Task: estimate the binary-encounter-Bethe (BEB) theory on Hartree-Fock orbitals with an ωB97M-V threshold result for gaseous InH2Ph (name: dihydrido(phenyl)indium) (remark: not checked against measurements).
Answer: Maxwellian-averaged ionization rate coefficient at an electron temperature of 2 eV 6.5e-16 m³/s, Maxwellian-averaged ionization rate coefficient at an electron temperature of 3 eV 4.6e-15 m³/s, Maxwellian-averaged ionization rate coefficient at an electron temperature of 5 eV 2.7e-14 m³/s and Maxwellian-averaged ionization rate coefficient at an electron temperature of 10 eV 1.3e-13 m³/s

Q: What does binary-encounter-Bethe (BEB) theory on Hartree-Fock orbitals with an ωB97M-V threshold give for gaseous AsFCl (name: chlorofluoroarsenic) (remark: not checked against measurements)?
A: The Maxwellian-averaged ionization rate coefficient at an electron temperature of 2 eV is 2e-16 m³/s, the Maxwellian-averaged ionization rate coefficient at an electron temperature of 3 eV is 1.5e-15 m³/s, the Maxwellian-averaged ionization rate coefficient at an electron temperature of 5 eV is 9.5e-15 m³/s and the Maxwellian-averaged ionization rate coefficient at an electron temperature of 10 eV is 4.9e-14 m³/s.

Task: estimate the binary-encounter-Bethe (BEB) theory on Hartree-Fock orbitals with an ωB97M-V threshold result for gaseous AsH2(OMe) (name: methoxyarsine) (remark: not checked against measurements).
Answer: Maxwellian-averaged ionization rate coefficient at an electron temperature of 2 eV 1.9e-16 m³/s, Maxwellian-averaged ionization rate coefficient at an electron temperature of 3 eV 1.6e-15 m³/s, Maxwellian-averaged ionization rate coefficient at an electron temperature of 5 eV 1.1e-14 m³/s and Maxwellian-averaged ionization rate coefficient at an electron temperature of 10 eV 5.8e-14 m³/s

Task: estimate the binary-encounter-Bethe (BEB) theory on Hartree-Fock orbitals with an ωB97M-V threshold result for gaseous AlHPh (name: hydrido(phenyl)aluminium) (remark: not checked against measurements).
Answer: Maxwellian-averaged ionization rate coefficient at an electron temperature of 2 eV 1.1e-15 m³/s, Maxwellian-averaged ionization rate coefficient at an electron temperature of 3 eV 6.1e-15 m³/s, Maxwellian-averaged ionization rate coefficient at an electron temperature of 5 eV 3e-14 m³/s and Maxwellian-averaged ionization rate coefficient at an electron temperature of 10 eV 1.3e-13 m³/s

Task: estimate the binary-encounter-Bethe (BEB) theory on Hartree-Fock orbitals with an ωB97M-V threshold result for gaseous PbBr (name: lead monobromide) (remark: not checked against measurements; too low, as an outer core shell is left out).
Answer: Maxwellian-averaged ionization rate coefficient at an electron temperature of 2 eV 9e-16 m³/s, Maxwellian-averaged ionization rate coefficient at an electron temperature of 3 eV 5e-15 m³/s, Maxwellian-averaged ionization rate coefficient at an electron temperature of 5 eV 2.3e-14 m³/s and Maxwellian-averaged ionization rate coefficient at an electron temperature of 10 eV 9e-14 m³/s

Q: What does binary-encounter-Bethe (BEB) theory on Hartree-Fock orbitals with an ωB97M-V threshold give for gaseous BMe2(OSiH3) (name: dimethyl(siloxy)borane) (remark: not checked against measurements)?
A: The Maxwellian-averaged ionization rate coefficient at an electron temperature of 2 eV is 1.6e-16 m³/s, the Maxwellian-averaged ionization rate coefficient at an electron temperature of 3 eV is 1.7e-15 m³/s, the Maxwellian-averaged ionization rate coefficient at an electron temperature of 5 eV is 1.3e-14 m³/s and the Maxwellian-averaged ionization rate coefficient at an electron temperature of 10 eV is 8e-14 m³/s.

Task: estimate the binary-encounter-Bethe (BEB) theory on Hartree-Fock orbitals with an ωB97M-V threshold result for gaseous ZrCl3I (name: trichloroiodozirconium) (remark: not checked against measurements; Hartree-Fock's electronic state may differ from DFT's).
Answer: Maxwellian-averaged ionization rate coefficient at an electron temperature of 2 eV 4.4e-16 m³/s, Maxwellian-averaged ionization rate coefficient at an electron temperature of 3 eV 3.8e-15 m³/s, Maxwellian-averaged ionization rate coefficient at an electron temperature of 5 eV 2.6e-14 m³/s and Maxwellian-averaged ionization rate coefficient at an electron temperature of 10 eV 1.3e-13 m³/s

Q: What does binary-encounter-Bethe (BEB) theory on Hartree-Fock orbitals with an ωB97M-V threshold give for gaseous HfMe(NMe2) (name: (dimethylamido)(methyl)hafnium) (remark: not checked against measurements; Hartree-Fock's electronic state may differ from DFT's; the spin-orbit correction may lower a closed shell slightly too much)?
A: The Maxwellian-averaged ionization rate coefficient at an electron temperature of 2 eV is 2.3e-15 m³/s, the Maxwellian-averaged ionization rate coefficient at an electron temperature of 3 eV is 9.9e-15 m³/s, the Maxwellian-averaged ionization rate coefficient at an electron temperature of 5 eV is 3.9e-14 m³/s and the Maxwellian-averaged ionization rate coefficient at an electron temperature of 10 eV is 1.5e-13 m³/s.

Task: estimate the binary-encounter-Bethe (BEB) theory on Hartree-Fock orbitals with an ωB97M-V threshold result for gaseous SiI3 (name: triiodosilyl radical) (remark: not checked against measurements).
Answer: Maxwellian-averaged ionization rate coefficient at an electron temperature of 2 eV 1e-15 m³/s, Maxwellian-averaged ionization rate coefficient at an electron temperature of 3 eV 7.1e-15 m³/s, Maxwellian-averaged ionization rate coefficient at an electron temperature of 5 eV 3.9e-14 m³/s and Maxwellian-averaged ionization rate coefficient at an electron temperature of 10 eV 1.7e-13 m³/s

Q: What does binary-encounter-Bethe (BEB) theory on Hartree-Fock orbitals with an ωB97M-V threshold give for gaseous AlMe2(SiCl3) (name: dimethyl(trichlorosilyl)aluminium) (remark: not checked against measurements)?
A: The Maxwellian-averaged ionization rate coefficient at an electron temperature of 2 eV is 4.1e-16 m³/s, the Maxwellian-averaged ionization rate coefficient at an electron temperature of 3 eV is 3.7e-15 m³/s, the Maxwellian-averaged ionization rate coefficient at an electron temperature of 5 eV is 2.6e-14 m³/s and the Maxwellian-averaged ionization rate coefficient at an electron temperature of 10 eV is 1.4e-13 m³/s.

Task: estimate the binary-encounter-Bethe (BEB) theory on Hartree-Fock orbitals with an ωB97M-V threshold result for gaseous SiMe(NH2)2 (name: diamido(methyl)silicon) (remark: not checked against measurements).
Answer: Maxwellian-averaged ionization rate coefficient at an electron temperature of 2 eV 8e-16 m³/s, Maxwellian-averaged ionization rate coefficient at an electron temperature of 3 eV 4e-15 m³/s, Maxwellian-averaged ionization rate coefficient at an electron temperature of 5 eV 1.9e-14 m³/s and Maxwellian-averaged ionization rate coefficient at an electron temperature of 10 eV 8.6e-14 m³/s

Q: What does binary-encounter-Bethe (BEB) theory on Hartree-Fock orbitals with an ωB97M-V threshold give for gaseous IrHCl (name: chlorohydridoiridium) (remark: not checked against measurements; Hartree-Fock's electronic state may differ from DFT's)?
A: The Maxwellian-averaged ionization rate coefficient at an electron temperature of 2 eV is 3.2e-16 m³/s, the Maxwellian-averaged ionization rate coefficient at an electron temperature of 3 eV is 2.5e-15 m³/s, the Maxwellian-averaged ionization rate coefficient at an electron temperature of 5 eV is 1.5e-14 m³/s and the Maxwellian-averaged ionization rate coefficient at an electron temperature of 10 eV is 7.5e-14 m³/s.

Task: estimate the binary-encounter-Bethe (BEB) theory on Hartree-Fock orbitals with an ωB97M-V threshold result for gaseous TiOCl2 (name: dichlorooxotitanium) (remark: not checked against measurements; Hartree-Fock's electronic state may differ from DFT's).
Answer: Maxwellian-averaged ionization rate coefficient at an electron temperature of 2 eV 1.1e-16 m³/s, Maxwellian-averaged ionization rate coefficient at an electron temperature of 3 eV 1.3e-15 m³/s, Maxwellian-averaged ionization rate coefficient at an electron temperature of 5 eV 1.1e-14 m³/s and Maxwellian-averaged ionization rate coefficient at an electron temperature of 10 eV 6.4e-14 m³/s

Q: What does binary-encounter-Bethe (BEB) theory on Hartree-Fock orbitals with an ωB97M-V threshold give for gaseous Al(NH3) (name: amminealuminium) (remark: not checked against measurements; a structure keeps a stray imaginary mode)?
A: The Maxwellian-averaged ionization rate coefficient at an electron temperature of 2 eV is 6.5e-15 m³/s, the Maxwellian-averaged ionization rate coefficient at an electron temperature of 3 eV is 1.9e-14 m³/s, the Maxwellian-averaged ionization rate coefficient at an electron temperature of 5 eV is 5.3e-14 m³/s and the Maxwellian-averaged ionization rate coefficient at an electron temperature of 10 eV is 1.3e-13 m³/s.

Task: estimate the binary-encounter-Bethe (BEB) theory on Hartree-Fock orbitals with an ωB97M-V threshold result for gaseous MnOF2 (name: difluorooxomanganese) (remark: not checked against measurements; its ionization threshold is unsure; Hartree-Fock's electronic state may differ from DFT's).
Answer: Maxwellian-averaged ionization rate coefficient at an electron temperature of 2 eV 1.5e-17 m³/s, Maxwellian-averaged ionization rate coefficient at an electron temperature of 3 eV 2.3e-16 m³/s, Maxwellian-averaged ionization rate coefficient at an electron temperature of 5 eV 2.6e-15 m³/s and Maxwellian-averaged ionization rate coefficient at an electron temperature of 10 eV 2.2e-14 m³/s

Q: What does binary-encounter-Bethe (BEB) theory on Hartree-Fock orbitals with an ωB97M-V threshold give for gaseous MoCl4(OiPr) (name: tetrachloro(isopropoxo)molybdenum) (remark: not checked against measurements; its ionization threshold is unsure; Hartree-Fock's electronic state may differ from DFT's)?
A: The Maxwellian-averaged ionization rate coefficient at an electron temperature of 2 eV is 3.7e-16 m³/s, the Maxwellian-averaged ionization rate coefficient at an electron temperature of 3 eV is 3.6e-15 m³/s, the Maxwellian-averaged ionization rate coefficient at an electron temperature of 5 eV is 2.7e-14 m³/s and the Maxwellian-averaged ionization rate coefficient at an electron temperature of 10 eV is 1.5e-13 m³/s.

Q: What does binary-encounter-Bethe (BEB) theory on Hartree-Fock orbitals with an ωB97M-V threshold give for gaseous SiMe3(NEtMe) (name: (ethylmethylamino)trimethylsilane) (remark: not checked against measurements)?
A: The Maxwellian-averaged ionization rate coefficient at an electron temperature of 2 eV is 5.8e-16 m³/s, the Maxwellian-averaged ionization rate coefficient at an electron temperature of 3 eV is 4.2e-15 m³/s, the Maxwellian-averaged ionization rate coefficient at an electron temperature of 5 eV is 2.7e-14 m³/s and the Maxwellian-averaged ionization rate coefficient at an electron temperature of 10 eV is 1.5e-13 m³/s.

Task: estimate the binary-encounter-Bethe (BEB) theory on Hartree-Fock orbitals with an ωB97M-V threshold result for gaseous TiHF2 (name: difluorohydridotitanium) (remark: not checked against measurements; Hartree-Fock's electronic state may differ from DFT's).
Answer: Maxwellian-averaged ionization rate coefficient at an electron temperature of 2 eV 1.1e-16 m³/s, Maxwellian-averaged ionization rate coefficient at an electron temperature of 3 eV 8.5e-16 m³/s, Maxwellian-averaged ionization rate coefficient at an electron temperature of 5 eV 5.6e-15 m³/s and Maxwellian-averaged ionization rate coefficient at an electron temperature of 10 eV 3.1e-14 m³/s

Task: estimate the binary-encounter-Bethe (BEB) theory on Hartree-Fock orbitals with an ωB97M-V threshold result for gaseous TaF2(OH) (name: difluoro(hydroxo)tantalum) (remark: not checked against measurements; Hartree-Fock's electronic state may differ from DFT's).
Answer: Maxwellian-averaged ionization rate coefficient at an electron temperature of 2 eV 6e-16 m³/s, Maxwellian-averaged ionization rate coefficient at an electron temperature of 3 eV 3e-15 m³/s, Maxwellian-averaged ionization rate coefficient at an electron temperature of 5 eV 1.3e-14 m³/s and Maxwellian-averaged ionization rate coefficient at an electron temperature of 10 eV 5.6e-14 m³/s

Task: estimate the binary-encounter-Bethe (BEB) theory on Hartree-Fock orbitals with an ωB97M-V threshold result for gaseous SnCp (name: (cyclopentadienyl)tin) (remark: not checked against measurements).
Answer: Maxwellian-averaged ionization rate coefficient at an electron temperature of 2 eV 2.4e-15 m³/s, Maxwellian-averaged ionization rate coefficient at an electron temperature of 3 eV 1e-14 m³/s, Maxwellian-averaged ionization rate coefficient at an electron temperature of 5 eV 4.1e-14 m³/s and Maxwellian-averaged ionization rate coefficient at an electron temperature of 10 eV 1.5e-13 m³/s

Task: estimate the binary-encounter-Bethe (BEB) theory on Hartree-Fock orbitals with an ωB97M-V threshold result for gaseous ZnCl2(py) (name: dichloro(pyridine)zinc) (remark: not checked against measurements).
Answer: Maxwellian-averaged ionization rate coefficient at an electron temperature of 2 eV 3.9e-16 m³/s, Maxwellian-averaged ionization rate coefficient at an electron temperature of 3 eV 3.5e-15 m³/s, Maxwellian-averaged ionization rate coefficient at an electron temperature of 5 eV 2.4e-14 m³/s and Maxwellian-averaged ionization rate coefficient at an electron temperature of 10 eV 1.3e-13 m³/s

Q: What does binary-encounter-Bethe (BEB) theory on Hartree-Fock orbitals with an ωB97M-V threshold give for gaseous TiCl2(NH2) (name: amidodichlorotitanium) (remark: not checked against measurements; Hartree-Fock's electronic state may differ from DFT's)?
A: The Maxwellian-averaged ionization rate coefficient at an electron temperature of 2 eV is 2.8e-16 m³/s, the Maxwellian-averaged ionization rate coefficient at an electron temperature of 3 eV is 2.3e-15 m³/s, the Maxwellian-averaged ionization rate coefficient at an electron temperature of 5 eV is 1.6e-14 m³/s and the Maxwellian-averaged ionization rate coefficient at an electron temperature of 10 eV is 8.3e-14 m³/s.

Task: estimate the binary-encounter-Bethe (BEB) theory on Hartree-Fock orbitals with an ωB97M-V threshold result for gaseous MoF (name: molybdenum monofluoride) (remark: not checked against measurements; Hartree-Fock's electronic state may differ from DFT's).
Answer: Maxwellian-averaged ionization rate coefficient at an electron temperature of 2 eV 4.2e-16 m³/s, Maxwellian-averaged ionization rate coefficient at an electron temperature of 3 eV 2.4e-15 m³/s, Maxwellian-averaged ionization rate coefficient at an electron temperature of 5 eV 1.2e-14 m³/s and Maxwellian-averaged ionization rate coefficient at an electron temperature of 10 eV 5e-14 m³/s

Q: What does binary-encounter-Bethe (BEB) theory on Hartree-Fock orbitals with an ωB97M-V threshold give for gaseous SiMe2I (name: iododimethylsilicon) (remark: not checked against measurements)?
A: The Maxwellian-averaged ionization rate coefficient at an electron temperature of 2 eV is 8.5e-16 m³/s, the Maxwellian-averaged ionization rate coefficient at an electron temperature of 3 eV is 5.2e-15 m³/s, the Maxwellian-averaged ionization rate coefficient at an electron temperature of 5 eV is 2.8e-14 m³/s and the Maxwellian-averaged ionization rate coefficient at an electron temperature of 10 eV is 1.2e-13 m³/s.